compound & system & functional & remark & result \\
\hline
interstitial O defect in the near-interface region of a SiO₂/4H-SiC(11̄00) stack & 0.0 Å into the 4H-SiC from interface 2, bonded to 2 Si at charge +1, bonded to 2 Si at charge -2 & HSE06 & one site in one model; a metastable level; its rebonding leaves an atom further out short of a bond; the defect moves or rebonds away from this site; its depth differs with its charge; this method missed its lab check & -1/-2 CTL referenced to the 4H-SiC VBM 1.82 eV; -1/-2 charge-transition level with respect to the 4H-SiC CBM, positive below it 1.31 eV; Fermi level above the amorphous SiO₂ VBM at which charge states -1 and -2 have equal formation energy 4.28 eV; (-1/-2) charge transition level below the CBM of amorphous SiO₂ 3.19 eV \\
a Si vacancy near the interface of Al2O3 on 4H-SiC(0001) & 5.9 Å into the 4H-SiC from interface 1, the Si face, (0001), of 4H-SiC against Al2O3, at a site bonded to 4 C & HSE06 & one site in one model; the defect moves or rebonds away from this site; this method missed its lab check & +2/+1 CTL referenced to the 4H-SiC VBM 1.37 eV; +2/+1 charge-transition level with respect to the 4H-SiC CBM, positive below it 1.77 eV; Fermi level above the amorphous Al₂O₃ VBM at which charge states +2 and +1 have equal formation energy 2.86 eV; (+2/+1) charge transition level below the CBM of amorphous Al₂O₃ 2.58 eV; +1/0 CTL referenced to the 4H-SiC VBM 2.04 eV; +1/0 charge-transition level with respect to the 4H-SiC CBM, positive below it 1.10 eV \\